Simulation summary

Sn_2 cluster on Si(111):H with each top-layer Si atom bonded to one H, best structure from the search, no reaction with the substrate by HSE06+D3(BJ)//r2SCAN+rVV10 (remark: the same calculation in r2SCAN+rVV10 missed its lab check; the intact adatom is only metastable; rests on an intact structure that is metastable against reacting with the surface) -> binding energy per atom relative to isolated adatoms (positive = bound) 0.79 eV, energy to remove one atom from the cluster as an isolated adatom 1.58 eV
Mo_2 on clean β-Si3N4(0001), best structure from the search, no reaction with the substrate by r2SCAN+rVV10 (remark: this method missed its lab check; an atom lies within the surface; the intact adatom is only metastable; the surface is metastable, as it has a lower form) -> binding energy per atom relative to isolated adatoms (positive = bound) 0.07 eV, energy to remove one atom from the cluster as an isolated adatom 0.14 eV